Computed values

* m-hafnium oxide, fluorine incorporated on the oxygen sublattice paired with scandium incorporated on the hafnium sublattice, charge +1, spin 1/2, on the O site with 3 Hf at a mean 2.08 Å, about C1 symmetry, nucleus: F with 2 Hf at 2.15 to 2.27 Å and 1 Sc at 2.19 Å, part of the defect, 2.78 Å from the atom with the most spin: r2SCAN on HSE06 geometries spin-up minus spin-down electron count in the atom's Voronoi cell 0.006 electrons
* amorphous In-Ga-Zn oxide (In:Ga:Zn = 1:3:6), O atom (bonded to 2 Ga and 1 Zn; 3.29 Å from the defect) at interstitial H (charge -1; as H on metal; nearest metals Ga at 1.6 Å, Ga at 2.0 Å, Ga at 2.9 Å, In at 3.0 Å and Zn at 3.3 Å): r²SCAN (remark: not checked against measurements; a learned potential made the glass; usually not the lowest form at this charge; without the cell's charged background, about 0.2 eV higher per unit of positive charge; with the core hole its sign may differ) initial-state O 1s core-level binding energy shift relative to the O average in the defect-free film 0.02 eV, ΔEB(O 1s, initial state) with respect to the same site in the defect-free cell 0.08 eV
* bare amorphous Al2O3, one impact of a neutral 25 eV Ar atom, incident along the normal, aimed at a point 0.1 Å from the middle of the widest gap between the top atoms, on a line that passes 0.60 Å from O 1.6 Å below the top and 1.78 Å from Al 1.7 Å below the top, slab at 0 K: r²SCAN (remark: not checked against measurements; one trajectory, not a mean; a learned potential made the glass; too near zero to tell its sign) E_final − E_initial (relaxed slab + outgoing species at rest vs. untouched slab + free projectile) 0.39 eV
* Ta (tantalum) (P42/mnm, No. 136), interstitial sulfur, most favorable position, S 7-fold coordinated by Ta, with respect to S in gaseous S2: PBEsol on rescaled r2SCAN geometries (remark: not checked against measurements) energy of solution ΔE_sol (ZPE not included) -1.46 eV, energy of solution corrected for zero-point vibrations using r2SCAN frequencies -1.41 eV
* HfC (hafnium carbide) (Fm-3m, No. 225), cobalt incorporated on the carbon sublattice, Δμi ≤ 0 and vacancy E_f ≥ 0 as the only bounds on the rich limits, no limits from other compounds: RPBE on r2SCAN geometries (remark: not checked against measurements) heat of solution of bulk cobalt at the Hf-rich limit 3.57 eV, heat of solution of bulk cobalt at the C-rich limit 4.69 eV
* interface-adjacent O vacancy for o-Hf0.5Zr0.5O2(100) on a-SiO2, 1.8 Å into the orthorhombic Hf0.5Zr0.5O2 from interface 1, total charge +2, reaction: H in the O vacancy + H on a nearby anion → the vacancy + H2: HSE06 + transition-state theory with a kT/h prefactor (remark: one path at one site in one model; may include a change elsewhere in the stack; the reactants have a lower arrangement; not checked against measurements) log10(kf/s⁻¹) with zero-point energy correction at 125 °C 10.0, log10(kf/s⁻¹) with zero-point energy correction at 400 °C 11.4
* hexagonal lanthanum oxide (P-3m1, No. 164), germanium incorporated on the lanthanum sublattice paired with interstitial oxygen, q = +2, S = 1/2, approximately C1 symmetry: r2SCAN on HSE06 geometries total germanium spin population 0.00 electrons, total lanthanum spin population 0.01 electrons, total oxygen spin population 1.00 electrons
* antipolar orthorhombic Pbca ZrO2, epitaxially strained to the (101) plane of the polar phase at -3% biaxial strain, in its own lowest-energy orientation: r²SCAN (remark: not checked against measurements) shortest axis of the pseudocubic unit cell 4.920 Å, pseudocubic lattice parameter bpc, with apc ≤ bpc ≤ cpc 5.083 Å, longest cell edge in the pseudocubic setting 5.266 Å
* amorphous indium-gallium oxide (1:2 In:Ga), In atom (neighbours O at 2.09, 2.11, 2.11, 2.15 and 2.31 Å; nearest metal Ga at 3.09 Å; 4.06 Å from the defect) at an O vacancy holding one H (charge 0; as H on metal; the missing O was bonded to 2 In and 2 Ga; nearest metals Ga at 1.7 Å, Ga at 2.3 Å, In at 2.4 Å, In at 2.6 Å and Ga at 3.6 Å): LAK on r2SCAN geometries (remark: a learned potential made the glass; it may ionize in a larger cell; this form is never the stable one in HSE06) integrated s spin density within the atom's PAW sphere 0.003 electrons, spin-up minus spin-down p occupancy of the atom's PAW sphere 0.002 electrons, on-site d spin population (PAW sphere) 0.001 electrons
* 4H-SiC(0001) slab whose top Si atoms each carry one OH, ordered monolayer of the aminosilane C16H37NSi (O-H* + R-SiMe2(NMe2) → O-SiMe2R* + HNMe2, R = dodecyl), grafting density 2.04 molecules/nm², 1 per simulation cell: r2SCAN+rVV10 on rev-vdW-DF2 geometries (remark: this kind of calculation missed its lab check; on the hexagonally stacked one of this polytype's two terraces; such changes were mostly too negative; the uncoated slab has two close forms, which differ in work function) surface-dipole contribution to the work function change on coating (vacuum-level step, no band bending) 0.09 eV
* second intermediate in the aqueous cleavage of the Mo-N bond of MoO2(OH)-NHMoO2OH (a cluster model of the oxidised surface of a nitride of Mo) by H3PO4, 3 further explicit waters, etchant at 1 mol/L, a path on which the metal first binds the new group; at this point: with the bond whole and a new group other than water on the metal: ωB97M-V/SMD//B3LYP-D4 bond order (Wiberg) of the Mo–N linkage to the departing fragment 0.42, IAO partial charge of the central Mo 1.87 e, IAO charge on the leaving N -0.94 e
* wurtzite gallium nitride, silicon incorporated on the gallium sublattice paired with a gallium monovacancy, charge -1, C1 symmetry, further mode above the host's phonon bands: the highest of 2 calculated, largest on an N with 3 Ga as neighbours: r²SCAN (remark: the defect has a further local mode, which wasn't calculated) harmonic wavenumber ν̃ 782 cm⁻¹
* IrAl3 (P63/mmc, No. 194), freestanding 0.85 nm (11-20) film, at 300 K, for charge transport in the [0001] direction in a slab of 4 atomic planes: r²SCAN (remark: not checked against measurements) width-normalised ballistic conductance for a chemical potential shift of -0.2 eV 3.12 G₀/nm, width-normalised ballistic conductance for a chemical potential shift of -0.1 eV 3.11 G₀/nm, width-normalised ballistic conductance for a chemical potential shift of +0.1 eV 2.91 G₀/nm, width-normalised ballistic conductance for a chemical potential shift of +0.2 eV 3.22 G₀/nm
* rock-salt magnesium oxide, titanium incorporated on the magnesium sublattice paired with a magnesium monovacancy, charge +2, spin 1, about C2v symmetry, nucleus: Mg with 6 O at 2.00 to 2.24 Å, 2.24 Å from the atom with the most spin, mean of 2 alike: PBEsol on HSE06 geometries (remark: HSE06, which gave the structure, may spread the hole too far; the isotropic part lacks core polarization) ²⁵Mg Fermi contact term a_iso 1.45 MHz, anisotropic ²⁵Mg hyperfine coupling constant b (A∥ = a + 2b) -0.24 MHz
* pseudomorphic copper on the bare (100) face of cubic-phase TaN: rev-vdW-DF2 (remark: the same calculation in r2SCAN+rVV10 missed its lab check on wetting; depends on the slab's thickness, as the crystal is unstable; a layer relaxed to another structure in this method; includes a change of the substrate itself; a soft, vacancy-free slab, unlike the real crystal) layer 2 addition energy per atom, relative to the equilibrium bulk metal -0.42 eV
* gas-phase dissociative ionization e⁻ + NbCl4(OtBu) → NbCl4⁺ + OtBu + 2 e⁻: ωB97M-V//ωB97X-D3(BJ) (remark: not checked against measurements) thermochemical onset at 0 K 11.27 eV
* ScPtGa (Pnma), averaged over orientations, single crystal with fully diffuse surfaces: PBEsol + a Boltzmann size-effect model (remark: not checked against measurements; its bulk resistivity comes from a calculation that missed its lab check) electrical resistivity as a 5 nm thin film at 295 K 47.4 μΩ-cm, electrical resistivity as a 10 nm thin film at 295 K 39.2 μΩ-cm, electrical resistivity as a 20 nm thin film at 295 K 35.1 μΩ-cm, electrical resistivity as a 50 nm thin film at 295 K 32.7 μΩ-cm
* anatase TiO2 (I41/amd), Co on Ti's site, net spin 1 μB at charge 0 and 2 μB at charge -1, in a metastable form at charge -1: HSE (remark: the same atoms are lower as another defect; a lower electronic state was found; the host also self-traps holes; such barriers missed their lab check, and real ones can be far lower) classical activation energy for hole capture at charge -1, from the CC diagram 0.05 eV, Marcus barrier for hole capture in charge state -1 0.04 eV
* the gas-phase oxidative addition Ru(C6H6) + SiHCl3 → RuH(SiCl3)(C6H6): r2SCAN-D4//ωB97X-D3(BJ) (ωB97X-V for some structures) (remark: the same calculation in ωB97M-V missed its lab check on transition metals' reaction enthalpies; an atom bridges the metal and another atom in the product) ΔH of reaction at 298 K -272.2 kJ/mol
* amorphous indium-gallium oxide (1:5 In:Ga), O atom (bonded to 1 In and 2 Ga; 2.54 Å from the defect) at an O vacancy (charge 0; the missing O was bonded to 3 Ga; nearest metals Ga at 1.9 Å, Ga at 2.2 Å, Ga at 2.4 Å, Ga at 2.6 Å and Ga at 3.9 Å): LAK on r2SCAN geometries (remark: such values missed their lab check; a learned potential made the glass) C_Q (e²qQ/h) of ¹⁷O 5.60 MHz
* rutile SnO2 (P42/mnm), Nb on Sn's site next to Zn on Sn's site, in its lowest form at each charge: HSEsol (remark: the supercell may bias an open shell's anisotropy; not checked against measurements) lowest eigenvalue of the elastic dipole tensor in charge state 0 (positive for lattice expansion) -6.1 eV, intermediate principal elastic dipole component, charge 0 (sign convention: positive = expansive) -3.5 eV, largest principal value of the elastic dipole tensor in charge state 0 (positive for lattice expansion) 7.5 eV
* amorphous In-Ga-Zn-O (In:Ga:Zn = 2:1:3), Zn atom (with a share of the trapped electrons; neighbours O at 2.02, 2.08 and 2.10 Å; nearest metal Zn at 2.43 Å; 1.63 Å from the defect) at an O vacancy (charge 0; the missing O was bonded to 1 In, 1 Ga and 2 Zn; nearest metals Zn at 1.6 Å, Zn at 1.6 Å, In at 2.0 Å, Ga at 2.3 Å and Zn at 3.3 Å): LAK ΔSCF on r2SCAN geometries (remark: not checked against measurements; a learned potential made the glass) Zn 2p core-level binding energy shift relative to the Zn average in the defect-free film -0.02 eV
* cubic indium oxide, germanium incorporated on the indium sublattice paired with zinc incorporated on the indium sublattice, charge +1, spin 1/2, on the In site with 6 O at a mean 2.18 Å and the In site with 6 O at a mean 2.19 Å, about C1 symmetry, nucleus: Ge with 6 O at 1.89 to 1.98 Å, part of the defect, 5.23 Å from the atom with the most spin: DD-PBE0 on HSE06 geometries (remark: a lower, rearranged state exists; the isotropic part lacks core polarization) ⁷³Ge Fermi contact hyperfine interaction 0.22 MHz, b(⁷³Ge) (hyperfine tensor with A∥ = a + 2b) -0.02 MHz
* Si3H8 adsorbed on Ru/Si-terminated CsCl-type RuSi(110) precovered with 2.1 tmm per nm², 0.97 nm² cell, tmm: trimethylenemethane: r2SCAN+rVV10//rev-vdW-DF2 (remark: the same calculation in rev-vdW-DF2 missed its lab check on clean surfaces; an adsorbate has partly split; it may split as it lands) adsorbate binding energy (negative = attractive) -3.93 eV, change in E_ads with respect to the pristine surface (positive = less strongly bound) 0.30 eV
* (2×2)-O_hcp/Ru(0001) at θ_O = 0.25, Si atom (in a molecule with no bond to the surface; bonded to O and 3 C) of intact adsorbed SiMe3(OEt), adsorbate coverage of 0.99 per nm²: r2SCAN ΔSCF on r2SCAN+rVV10 geometries (remark: its lab check passed, but had no case like this; the hole is probably overscreened in this small cell) Si 2p3/2 core-level binding energy (CLBE, Fermi-level reference, aligned to one measured peak) 100.91 eV
* AlN(0001) carrying 3 F per 4 outermost Al, recoil ejection of AlF from the surface, AlF recoiling as a unit along the outward normal, bound to the surface by 3 Al–N bonds, its Al initially 1.67 Å below the uppermost atom, 1.00 nm² supercell at 0 K: r²SCAN (remark: not checked against measurements) energy to remove a neutral AlF fragment to infinity without any relaxation 9.49 eV
* N diffusion away from the bulk at the Sc-terminated ScSi(010) surface, axes c < a < b, the most weakly bound atom of an adsorbed layer of 10.3 N atoms/nm² (6 per cell), with the others left on the surface, from its most stable site up to 2.15 Å deep to that on the surface: BEEF-vdW + harmonic transition-state theory on rescaled rev-vdW-DF2 geometries and vibrations (remark: not checked against measurements) log₁₀(k/s⁻¹) at 200 °C -0.6, log₁₀(k/s⁻¹) at 300 °C 1.8, log₁₀(k/s⁻¹) at 400 °C 3.5
* transition state for the gas-phase ligand-exchange reaction GeH4 + Al(CH3)2Cl → GeH3Cl + AlH(CH3)2, singlet reaction channel: ωB97X-D3(BJ) Al···H separation in the nascent bond 1.67 Å, MBO of the forming Al–H bond 0.52
* amorphous In-Ga-Zn oxide (In:Ga:Zn = 3:1:1), Ga atom (bonded to 4 O at 1.86 to 1.99 Å), defect-free, quenched sample 8: r2SCAN with semicore states (remark: such values missed their lab check; a learned potential made the glass) ⁷¹Ga QCC (C_Q) 15.0 MHz
* ZrN (zirconium nitride) (Fm-3m, No. 225), Sb impurity, Δμi ≤ 0 and vacancy E_f ≥ 0 as the only bounds on the rich limits, no limits from other compounds: PBEsol on r2SCAN geometries (remark: the same calculation in r2SCAN missed its lab check) equilibrium activation energy for diffusion by the Zr vacancy mechanism, relative to its most stable site (Zr-rich limit) 7.35 eV, equilibrium activation energy Q for diffusion via N vacancies in the Zr-rich limit, measured from its lowest-energy site 3.03 eV, equilibrium activation energy Q for diffusion via Zr vacancies in the N-rich limit, measured from its lowest-energy site 3.99 eV, equilibrium activation energy for diffusion by the N vacancy mechanism, relative to its most stable site (N-rich limit) 11.56 eV
* ferroelectric o-phase (Pca21) Hf0.5Zr0.5O2 (001) layer between two grounded Ti-terminated TiN (111) contacts, 8 cation planes thick, ordered alloy, rock-salt TiN strained to fit the film, abrupt single-domain model, polarization counted from cubic fluorite, with Ta in place of the metal of the electrode's first plane at its top interface, at the bottom electrode: r2SCAN+rVV10 (remark: this method missed its lab check; includes any change in the interface's bonding) change in the interfacial barrier EC − EF on ferroelectric switching (P away from minus toward the electrode) 0.56 eV, effective interfacial screening length 0.047 Å
* amorphous gallium-zinc oxide (1:1 Ga:Zn), O atom (neighbours Ga at 1.80 Å (which has 4 O), Zn at 1.91 Å (4 O), Zn at 1.91 Å (4 O); 3.32 Å from the defect) at an O vacancy (charge +2; the missing O was bonded to 1 Ga and 2 Zn; nearest metals Zn at 2.5 Å, Zn at 2.5 Å, Ga at 2.8 Å, Ga at 3.1 Å and Ga at 3.4 Å): r2SCAN with a full core hole (remark: such values missed their lab check; a learned potential made the glass; includes a lasting rearrangement of the glass) O K-edge XAS onset shift vs. the same atom in the defect-free structure -0.63 eV, O K-edge NEXAFS centroid shift referenced to the same atom without the defect 0.03 eV